Calculated properties

* Hf₄CN₂ (space group P1, #1), ordered P1 structure with 75% unlike-atom pairs: MACE-MPA-0 (machine-learned potential) volume 13.6 Å³ per atom
* WCo₂Ni (space group I4/mmm, #139), under 5 GPa pressure: PBEsol volume 11.2 Å³ per atom